alpha-MoSi2 in I4/mmm, ion: H, by: interstitial, directions: 1 by a learned potential (on structures that it relaxed and DFT didn't) -> migration barrier for interstitial H, by a learned potential 0.35 eV
InLa in #139, ion: H, by: interstitial by the learned potential PET-OMat (on structures that it relaxed and DFT didn't) -> migration barrier for interstitial H, by a learned potential 0.32 eV, migration barrier for interstitial H in all three directions, by a learned potential 0.37 eV
LaMg$_{2}$Sc in #225, ion: H, by: interstitial by the learned potential PET-MAD (on structures that it relaxed and DFT didn't) -> migration barrier for interstitial H, by a learned potential 0.31 eV, migration barrier for interstitial H in all three directions, by a learned potential 0.32 eV